Simulation summary

clean Cu(111) vs. SiOCH modelled as methylated a-SiO2 with 2.8 Si-CH3/nm² and 1.4 OH/nm², initial uptake of TiBr4 with no inhibitor, precursor at 10 Pa by transition-state theory on rev-vdW-DF2//r2SCAN+rVV10 (no better than guessing on published processes) (remark: this method missed its lab check on sticking probabilities; first steps on ideal surfaces, not a film's selectivity; one patch of a glass that a learned potential made; the limits are for a further step that takes 1 s or no time; the slab may have a lower form; this approach missed its lab check on selectivity; uptake on Cu(111) is rough) => log10 uptake-rate ratio, Cu(111) over SiOCH, at 250 °C (lower bound) 0.1, log10 uptake-rate ratio, Cu(111) over SiOCH, at 400 °C (lower bound) -2.5, log10 uptake-rate ratio, Cu(111) over SiOCH, at 550 °C (lower bound) -4.2, orders of magnitude by which uptake on Cu(111) is faster than on SiOCH at 250 °C, upper limit 4.6, orders of magnitude by which uptake on Cu(111) is faster than on SiOCH at 400 °C, upper limit 4.6, orders of magnitude by which uptake on Cu(111) is faster than on SiOCH at 550 °C, upper limit 4.5